When Ru1 Sn2 in I4/mcm, tetragonal is calculated with r²SCAN-L, the DOS near EF (about ±0.4 eV) is 0.640 states/eV per atom.

When N5 Ta3 V2 in P6̄m2, hexagonal is calculated with rev-vdW-DF2, the DOS near EF (about ±0.4 eV) is 0.131 states/eV per atom.

We ran r²SCAN+rVV10 on Ir3 Sn7 in Im3̄m, cubic and found that its DOS near EF (about ±0.4 eV) is 0.223 states/eV per atom.

When an Al_W center in α-WP₂ (site fraction 1/12) is calculated with HISS, the DOS near EF (about ±0.4 eV) is 0.180 states/eV per atom.

We ran r²SCAN on a P_Te center (site 1 of 2) in Hf5 S2 Se6 Te2 in P3m1, trigonal (site fraction 1/6) and found that its DOS near EF (about ±0.4 eV) is 0.122 states/eV per atom.

When Cu1 S1 in F4̄3m, cubic is calculated with GAM, the DOS near EF (about ±0.4 eV) is 0.885 states/eV per atom.

When Ge2 Pt3 Si1 Ti3 in P6̄2m, hexagonal is calculated with PBEsol (remark: doubtful: the average over energy may be far from the value at the Fermi level itself, and can even change the other way), the DOS near EF (about ±0.4 eV) is 0.656 states/eV per atom.

When Ge1 Hf2 Si7 Ti2 in C2, monoclinic is calculated with HSE06, the DOS near EF (about ±0.4 eV) is 0.261 states/eV per atom.